Calculated properties

When a vacancy on the boron sublattice neighboring a silicon atom occupying a boron lattice site (V_B–Si_B) in BN in No. 216 (net charge 0, S = 1 spin state, roughly Cs-symmetric) is calculated with PBEsol on HSE06 geometries, the total net spin on boron atoms is 0.03 electrons, the total net spin on nitrogen atoms is 1.96 electrons and the total net spin on silicon atoms is 0.01 electrons.

When an O atom (bonded to 3 In and 1 Zn at 2.05 to 2.27 Å) in amorphous indium gallium zinc oxide with an atomic ratio of In:Ga:Zn = 1:1:4 (melt-quench model no. 6, without defects) is calculated with LAK on r²SCAN geometries (remark: such values missed their lab check; a learned potential made the glass), the ¹⁷O NMR quadrupolar coupling parameter C_Q is 1.85 MHz.

We ran ωB97M-V/SMD//B3LYP-D4 on the second transition state in the aqueous cleavage of the Sc-O bond of Sc(OH)F(H2O)-OSc(OH)2(H2O) (a cluster model of Sc2O3) by HF with H3O⁺ (3 further explicit waters, etchant at 1 mol/L, its parts already together, a path on which the metal first binds the new group; at this point: Sc-O breaks) and found that its Wiberg bond index of the Sc–O bond to the leaving group is 0.10.

When acetylacetone (enol) adsorbed on hydroxylated monoclinic ZrO2(-111), with 2.3 terminal OH, 2.3 bridging OH and 2.3 H2O per nm² (intact molecule, surface coverage 0.75 nm^-2) is calculated with HSE06-D3//r²SCAN+rVV10 (remark: not checked against measurements; at best metastable, as a reacted form is lower in r2SCAN+rVV10), the adsorption energy E_ads (negative = exothermic) is -1.24 eV.